Relaxed structures from a DFT study of the P vacancy at the P core of the 30° Shockley partial in InP (F-43m)

They can include metastable forms and reference structures, such as a clean host or a free molecule. Learned potentials proposed many of the starting structures, and made any amorphous part.

The defect in the dipole's cell (In288P287, charge -2, net moment 1 μB), relaxed in r2SCAN:
575
Lattice="22.3452 -20.4671 0.9988 21.172 20.4671 -0.9253 0 0 16.707" pbc="T T T"
P 13.009 9.771 -0.417
In 27.557 7.241 -0.254
In 15.434 10.619 -0.283
In 29.92 10.703 -0.329
P 15.469 13.184 -0.252
P 17.887 6.368 -0.24
P 25.153 6.379 -0.198
In 20.305 7.215 -0.199
P 20.288 9.774 -0.209
P 27.529 9.799 -0.248
In 22.703 10.628 -0.199
P 22.715 13.185 -0.152
In 17.894 14.036 -0.17
In 25.127 14.047 -0.179
P 17.97 16.595 -0.072
P 25.17 16.598 -0.083
In 20.399 17.461 -0.047
P 13.228 -0.435 0.057
In 27.998 -2.986 0.224
In 13.442 -2.963 0.298
P 32.979 -3.748 0.363
In 11.09 -6.261 0.495
In 32.952 -6.331 0.476
P 11.016 -3.691 0.512
P 8.73 -7.223 0.642
In 6.407 -3.001 0.777
In 35.42 -2.93 0.85
P 6.621 -0.454 0.941
In 4.243 0.421 1.007
P 42.964 -0.447 1.104
In 40.574 0.422 1.172
P 4.452 2.974 1.245
P 35.622 -0.396 1.285
In 6.93 3.731 1.271
P 6.948 6.319 1.394
In 35.927 3.897 1.521
P 35.967 6.449 1.559
In 9.371 7.175 1.59
P 11.858 2.894 1.702
P 33.523 3.13 1.689
In 31.148 7.307 1.705
P 31.129 9.851 1.735
In 11.798 10.656 1.652
In 14.266 3.784 1.832
P 14.238 6.355 1.751
P 28.767 6.392 1.827
In 16.657 7.208 1.839
P 16.654 9.772 1.816
In 26.318 10.637 1.849
P 19.178 2.967 1.932
P 26.431 2.967 1.949
In 28.829 3.831 1.885
P 21.526 6.369 1.895
In 23.937 7.221 1.89
P 23.909 9.777 1.886
In 19.073 10.624 1.877
P 19.096 13.184 1.922
P 26.317 13.188 1.9
In 21.513 14.042 1.942
P 31.268 -0.457 1.972
In 21.589 3.812 1.954
P 21.573 16.6 2.04
In 23.991 17.472 2.018
P 16.918 -0.435 2.089
P 24.179 -0.449 2.09
In 19.315 0.413 2.077
In 26.577 0.412 2.059
P 21.927 -3.843 2.244
In 12.026 0.35 2.186
P 19.536 -17.485 2.303
In 21.95 -16.629 2.253
P 22.013 -14.068 2.337
In 24.434 -13.224 2.336
P 19.582 -7.24 2.347
In 21.993 -6.398 2.329
P 29.236 -3.848 2.346
In 17.066 -2.983 2.266
In 24.34 -3.001 2.255
In 33.51 0.663 2.332
In 17.201 -13.188 2.399
P 24.451 -10.663 2.367
P 17.2 -10.635 2.424
In 19.61 -9.794 2.372
In 26.877 -9.829 2.407
P 26.862 -7.265 2.375
In 14.734 -6.385 2.43
In 29.283 -6.408 2.449
P 14.674 -3.84 2.365
In 31.654 -2.956 2.387
P 31.732 -10.707 2.545
In 12.357 -9.748 2.54
P 12.316 -7.192 2.551
P 34.166 -7.23 2.592
In 9.949 -2.924 2.74
In 7.547 -6.405 2.76
In 36.6 -6.406 2.824
P 7.572 -3.872 2.847
P 36.661 -3.844 2.92
In 39.109 -3.011 3.021
P 3.002 -0.435 3.084
In 0.612 0.426 3.149
In 7.834 0.392 3.055
P 39.371 -0.46 3.242
In 36.982 0.378 3.355
P 8.089 2.946 3.42
P 10.087 -0.533 3.526
P 37.098 2.965 3.574
In 10.556 3.701 3.723
P 10.58 6.298 3.709
In 34.769 7.298 3.659
In 32.382 3.993 3.805
P 32.345 6.521 3.796
In 12.994 7.194 3.817
P 13.007 9.774 3.761
In 29.924 10.654 3.846
P 15.541 2.95 3.945
P 17.892 6.371 3.938
In 27.556 7.232 3.919
P 27.523 9.784 3.927
In 15.431 10.626 3.894
P 15.457 13.193 3.925
P 22.815 2.962 4.049
P 30.039 2.967 3.96
In 17.949 3.812 4.008
In 25.216 3.815 4.03
P 25.152 6.371 3.975
In 20.308 7.216 3.979
P 20.287 9.774 3.967
In 22.701 10.628 3.977
P 22.71 13.184 4.023
In 17.883 14.037 4.011
In 25.121 14.047 3.996
In 30.125 0.386 4.099
P 17.945 16.597 4.118
P 25.165 16.601 4.091
In 20.369 17.464 4.134
P 27.737 -0.458 4.184
P 20.569 -0.442 4.164
In 15.761 0.399 4.209
In 22.964 0.407 4.163
P 23.145 -17.481 4.338
In 25.577 -16.631 4.332
P 18.307 -3.842 4.347
In 20.707 -2.993 4.323
P 13.393 -0.457 4.279
In 18.321 -16.629 4.399
P 25.641 -14.07 4.426
In 20.801 -13.214 4.43
P 23.21 -7.252 4.425
In 18.367 -6.393 4.435
P 25.567 -3.858 4.363
In 27.985 -3.002 4.408
P 18.39 -14.065 4.475
In 28.08 -13.254 4.475
P 20.814 -10.654 4.459
P 28.101 -10.679 4.503
In 15.993 -9.792 4.522
In 23.231 -9.81 4.451
P 15.964 -7.245 4.501
In 25.631 -6.415 4.451
P 32.992 -3.735 4.537
In 13.497 -2.995 4.481
P 13.583 -10.623 4.602
In 30.525 -9.815 4.613
P 30.536 -7.236 4.557
In 11.159 -6.435 4.716
In 32.955 -6.322 4.65
P 8.748 -7.274 4.821
P 11.134 -3.908 4.775
In 6.402 -2.991 4.944
In 35.459 -2.971 5.02
P 6.54 -0.435 5.114
In 33.595 0.658 5.13
In 4.172 0.433 5.205
P 42.894 -0.441 5.29
In 40.503 0.425 5.373
P 4.417 2.988 5.435
P 35.84 -0.47 5.488
In 6.865 3.82 5.487
P 6.927 6.383 5.594
In 35.951 3.91 5.679
P 35.969 6.462 5.741
In 9.367 7.191 5.768
In 11.796 10.663 5.827
P 11.828 2.857 5.871
P 33.565 3.109 5.864
P 14.227 6.333 5.924
In 31.14 7.293 5.908
P 31.132 9.83 5.924
In 14.258 3.754 5.998
In 28.816 3.826 6.028
P 28.758 6.384 6.002
In 16.648 7.198 6.013
P 16.647 9.764 5.99
In 26.314 10.62 6.024
P 19.2 2.97 6.107
P 26.42 2.962 6.123
In 21.606 3.816 6.132
P 21.532 6.372 6.071
In 23.942 7.217 6.065
P 23.905 9.772 6.062
In 19.068 10.616 6.053
P 19.09 13.176 6.095
P 26.304 13.17 6.071
In 21.505 14.037 6.116
P 31.471 -0.384 6.176
P 21.558 16.594 6.21
In 23.969 17.468 6.185
P 24.152 -0.456 6.277
P 17.031 -0.449 6.272
In 12.015 0.312 6.317
In 19.401 0.419 6.258
In 26.54 0.407 6.258
In 21.93 -16.622 6.429
P 21.923 -3.846 6.427
In 17.118 -2.998 6.445
In 24.336 -3.007 6.437
P 19.515 -17.481 6.479
P 22.006 -14.062 6.513
In 24.427 -13.213 6.514
P 24.45 -10.652 6.543
P 19.577 -7.24 6.53
In 21.99 -6.401 6.509
P 14.74 -3.878 6.534
P 29.261 -3.823 6.52
In 17.206 -13.186 6.577
P 17.198 -10.634 6.609
In 19.609 -9.795 6.553
In 26.879 -9.82 6.584
P 26.87 -7.253 6.551
In 14.77 -6.421 6.61
In 29.293 -6.389 6.625
In 31.683 -2.91 6.563
P 31.731 -10.695 6.724
In 12.389 -9.853 6.729
P 12.39 -7.324 6.75
P 34.163 -7.225 6.769
In 7.537 -6.449 6.918
In 9.947 -3.125 6.91
In 36.597 -6.407 7.014
P 7.534 -3.91 7.011
P 36.647 -3.847 7.128
In 39.086 -2.993 7.212
In 7.652 0.416 7.244
P 2.937 -0.438 7.259
In 0.565 0.434 7.316
P 39.313 -0.439 7.466
In 36.922 0.46 7.608
P 8.085 2.942 7.584
P 9.913 -0.651 7.699
P 37.097 3.019 7.766
In 10.568 3.703 7.904
P 10.577 6.296 7.881
In 34.764 7.281 7.861
P 13.006 9.776 7.935
In 32.366 3.905 7.958
P 32.354 6.457 7.972
In 12.995 7.195 7.988
In 29.915 10.646 8.022
P 15.556 2.958 8.11
P 30 2.997 8.129
P 17.896 6.375 8.111
In 27.554 7.219 8.101
P 20.286 9.775 8.144
P 27.519 9.772 8.104
In 15.433 10.62 8.07
P 15.465 13.185 8.102
In 30.177 0.448 8.208
P 22.821 2.962 8.233
In 17.964 3.818 8.176
In 25.224 3.816 8.212
P 25.149 6.371 8.156
In 20.312 7.218 8.154
In 22.7 10.624 8.154
P 22.702 13.18 8.198
In 17.889 14.036 8.186
In 25.112 14.034 8.168
P 13.482 -0.491 8.326
P 27.782 -0.441 8.336
In 15.824 0.413 8.331
P 17.957 16.594 8.284
P 25.137 16.586 8.256
In 20.381 17.463 8.315
P 20.577 -0.442 8.375
In 22.968 0.408 8.364
P 23.123 -17.476 8.515
In 25.549 -16.615 8.517
P 25.576 -3.851 8.542
In 20.712 -2.995 8.513
In 18.333 -16.616 8.588
P 25.63 -14.057 8.608
In 20.805 -13.208 8.613
P 20.818 -10.649 8.64
In 23.236 -9.807 8.633
P 23.214 -7.248 8.605
In 18.369 -6.397 8.627
In 25.637 -6.412 8.63
P 18.312 -3.844 8.551
In 13.55 -3.027 8.623
In 27.995 -2.988 8.578
P 18.393 -14.054 8.659
In 28.063 -13.227 8.677
P 28.095 -10.661 8.691
In 15.988 -9.799 8.713
P 15.965 -7.249 8.708
P 30.532 -7.234 8.736
P 32.979 -3.743 8.717
P 13.579 -10.635 8.837
In 30.523 -9.811 8.794
In 32.952 -6.326 8.83
In 11.186 -6.557 8.862
P 11.231 -4.05 8.87
P 8.745 -7.286 8.987
In 6.364 -3.014 9.108
In 35.42 -2.927 9.205
P 6.392 -0.455 9.264
In 4.064 0.455 9.383
P 42.937 -0.446 9.492
In 40.553 0.424 9.542
P 35.628 -0.393 9.641
P 4.41 2.995 9.606
In 6.874 3.806 9.669
P 6.928 6.369 9.775
P 9.983 -0.641 9.949
In 35.929 3.896 9.886
P 35.968 6.448 9.938
In 9.37 7.183 9.948
P 11.898 2.911 10.032
P 33.524 3.131 10.049
In 11.797 10.66 10.005
P 14.247 6.374 10.096
In 31.149 7.3 10.066
P 31.131 9.844 10.101
In 14.303 3.81 10.165
In 28.829 3.829 10.242
P 21.53 6.373 10.249
P 28.767 6.389 10.186
In 16.668 7.218 10.189
In 23.94 7.222 10.244
P 16.657 9.78 10.169
P 23.91 9.777 10.239
In 19.076 10.627 10.232
In 26.319 10.631 10.199
P 26.314 13.182 10.24
P 31.269 -0.455 10.329
P 19.19 2.971 10.287
P 26.431 2.967 10.307
In 21.598 3.817 10.308
P 19.095 13.187 10.276
In 21.513 14.041 10.298
In 12.281 0.385 10.369
In 19.36 0.419 10.447
In 26.578 0.411 10.422
P 21.571 16.598 10.393
In 23.987 17.467 10.37
P 16.974 -0.436 10.466
P 24.18 -0.448 10.462
In 21.936 -16.622 10.62
P 21.931 -3.842 10.614
In 17.098 -2.986 10.634
In 24.344 -3.001 10.616
P 19.525 -17.482 10.662
P 22.008 -14.063 10.697
In 24.428 -13.219 10.707
P 24.449 -10.658 10.727
In 19.611 -9.795 10.735
P 26.861 -7.264 10.735
P 19.584 -7.24 10.717
In 21.996 -6.398 10.691
P 14.71 -3.853 10.738
P 29.234 -3.846 10.701
In 31.653 -2.955 10.742
In 33.513 0.663 10.689
In 17.202 -13.188 10.763
P 17.201 -10.634 10.796
In 26.876 -9.828 10.779
In 14.745 -6.399 10.797
In 29.282 -6.406 10.806
P 31.731 -10.7 10.9
In 12.37 -9.781 10.948
P 34.165 -7.227 10.946
In 9.989 -3.082 10.856
P 12.342 -7.232 11.011
In 7.545 -6.425 11.081
P 7.577 -3.886 11.143
In 36.599 -6.405 11.18
In 7.852 0.389 11.181
P 36.66 -3.844 11.276
In 39.108 -3.013 11.383
P 2.984 -0.444 11.496
In 0.599 0.427 11.539
P 39.37 -0.463 11.616
In 36.981 0.373 11.72
P 8.158 2.899 11.725
P 37.099 2.959 11.936
In 34.769 7.31 12.039
In 10.618 3.699 12.084
P 10.59 6.293 12.054
P 13.01 9.777 12.113
In 32.383 3.999 12.164
P 32.346 6.528 12.159
In 13.002 7.197 12.17
In 15.433 10.628 12.249
In 29.931 10.695 12.199
P 15.539 2.972 12.291
P 30.041 2.972 12.318
P 17.895 6.376 12.291
P 25.157 6.38 12.331
In 20.312 7.22 12.333
In 27.561 7.249 12.275
P 20.293 9.778 12.321
P 27.533 9.805 12.281
In 22.708 10.632 12.332
P 15.46 13.194 12.28
In 25.135 14.051 12.345
P 22.815 2.966 12.408
In 17.953 3.818 12.359
In 25.217 3.822 12.386
P 22.722 13.189 12.374
In 17.887 14.037 12.368
P 25.198 16.605 12.424
P 27.74 -0.456 12.544
In 15.716 0.424 12.519
In 22.956 0.412 12.535
In 30.128 0.39 12.456
P 17.955 16.596 12.475
In 20.383 17.46 12.497
P 13.325 -0.426 12.555
P 20.556 -0.436 12.555
P 23.143 -17.48 12.7
In 25.576 -16.632 12.713
P 25.57 -3.855 12.724
P 18.302 -3.832 12.733
In 20.705 -2.988 12.691
In 18.32 -16.63 12.762
P 18.392 -14.067 12.836
P 25.64 -14.072 12.795
In 20.802 -13.214 12.793
P 20.817 -10.654 12.82
In 23.233 -9.809 12.813
P 23.213 -7.251 12.785
In 18.365 -6.385 12.803
In 25.633 -6.413 12.811
In 13.451 -2.965 12.783
In 27.987 -3 12.765
In 28.083 -13.267 12.88
P 28.103 -10.69 12.876
In 15.993 -9.775 12.892
P 15.959 -7.226 12.886
P 30.536 -7.239 12.912
P 32.991 -3.738 12.892
P 13.585 -10.608 13.017
In 30.525 -9.819 12.973
In 32.954 -6.325 13.006
In 11.096 -6.241 13.069
P 11.016 -3.648 13.115
P 8.739 -7.223 13.171
In 6.446 -3.003 13.277
In 35.457 -2.975 13.376
P 6.77 -0.459 13.372
In 4.345 0.406 13.527
In 33.594 0.657 13.487
P 42.907 -0.448 13.678
In 40.515 0.422 13.744
P 35.835 -0.475 13.847
P 4.479 2.962 13.778
In 6.964 3.682 13.875
In 35.952 3.906 14.037
P 6.961 6.283 13.958
P 35.977 6.456 14.103
In 9.375 7.17 14.123
P 11.83 2.804 14.221
P 33.566 3.109 14.22
In 11.797 10.655 14.183
In 14.236 3.744 14.35
P 14.227 6.33 14.275
In 31.144 7.328 14.263
P 16.651 9.765 14.343
P 31.128 9.872 14.281
In 28.818 3.842 14.383
P 21.532 6.373 14.426
P 28.764 6.403 14.357
In 16.647 7.198 14.366
In 23.943 7.227 14.42
P 23.918 9.785 14.417
In 19.072 10.619 14.407
In 26.326 10.652 14.379
P 19.103 13.18 14.449
P 26.328 13.207 14.425
P 31.472 -0.385 14.531
P 19.183 2.971 14.466
P 26.424 2.971 14.478
In 21.594 3.814 14.488
In 21.521 14.041 14.471
In 24.022 17.464 14.536
P 24.153 -0.451 14.638
P 16.905 -0.424 14.644
In 11.838 0.18 14.598
In 19.311 0.416 14.621
In 26.541 0.415 14.614
P 21.597 16.599 14.562
P 19.522 -17.485 14.837
In 21.938 -16.628 14.794
P 21.925 -3.843 14.788
In 17.055 -2.976 14.8
In 24.337 -3.002 14.794
P 22.008 -14.067 14.873
In 17.209 -13.183 14.934
In 24.428 -13.218 14.881
P 24.453 -10.657 14.901
In 19.613 -9.791 14.91
In 26.88 -9.82 14.947
P 26.873 -7.255 14.908
P 19.582 -7.237 14.889
In 21.993 -6.398 14.866
P 14.652 -3.806 14.896
P 29.263 -3.825 14.875
In 31.684 -2.912 14.918
P 17.204 -10.63 14.967
In 14.731 -6.354 14.966
In 29.295 -6.391 14.981
P 31.732 -10.712 15.076
In 12.353 -9.72 15.092
P 12.313 -7.158 15.118
P 34.163 -7.232 15.123
In 9.854 -2.441 15.242
In 7.553 -6.355 15.274
In 36.597 -6.411 15.368
P 7.61 -3.814 15.365
P 36.649 -3.851 15.482
In 39.09 -2.998 15.566
P 3.069 -0.445 15.59
In 8.111 0.056 15.586
In 0.668 0.42 15.662
P 39.31 -0.445 15.823
P 8.203 2.724 15.945
In 36.92 0.456 15.963
P 37.101 3.012 16.119
P 10.588 6.288 16.234
In 34.758 7.307 16.197
In 10.593 3.695 16.252
In 32.366 3.915 16.309
P 32.354 6.469 16.319
In 13.001 7.189 16.344
P 15.519 2.963 16.472
P 30.002 3.003 16.48
In 17.936 3.808 16.535
In 30.18 0.454 16.56
P 22.817 2.965 16.585
In 25.221 3.822 16.565
P 20.543 -0.439 16.715
P 27.788 -0.44 16.686
In 15.634 0.413 16.71
In 22.942 0.41 16.711
P 23.16 -17.486 16.863
In 18.336 -16.62 16.941
In 25.593 -16.645 16.862
P 18.284 -3.833 16.889
P 25.58 -3.849 16.893
In 20.69 -2.991 16.859
P 18.396 -14.059 17.01
P 25.648 -14.08 16.956
In 28.087 -13.262 17.016
In 20.806 -13.21 16.966
P 20.822 -10.651 16.992
P 28.102 -10.687 17.037
In 23.237 -9.806 16.985
P 15.948 -7.226 17.041
P 23.218 -7.248 16.957
In 18.356 -6.386 16.971
In 25.638 -6.408 16.982
In 15.983 -9.777 17.056
In 30.525 -9.822 17.145
P 30.534 -7.243 17.088
P 13.57 -10.602 17.153
